Simulation summary

According to DFT (r2SCAN), Nb4V2Mo3 (P-3m1) has a DOS at E$_{F}$ of 0.90 per eV per atom.
At the DFT (r2SCAN) level, tetragonal Rh2 Ru1 Sc3 (P4/mmm) shows an atomic volume of 16.4 Å³/atom.
According to r2SCAN+rVV10, rhombohedral P2 Sb1 Sn4 (R-3m) has a Sb-site V$_{zz}$ of 8.28 ×10²¹ V/m², an EFG asymmetry parameter η at the Sb site of 0.00, a magnitude of the Sb quadrupole coupling constant of 109 MHz, a highest-frequency Sb NQR line of 32.6 MHz, a P-site V$_{zz}$ of -1.05 ×10²¹ V/m² and an EFG asymmetry parameter η at the P site of 0.00.
According to DFT (r2SCAN), CaNiAs (I41md) has an elastic constant C$_{11}$ of 134 GPa, an elastic constant C$_{12}$ of 44.4 GPa, an elastic constant C$_{13}$ of 64.6 GPa, an elastic constant C$_{33}$ of 173 GPa, an elastic constant C$_{44}$ of 43.8 GPa and an elastic constant C$_{66}$ of 40.1 GPa.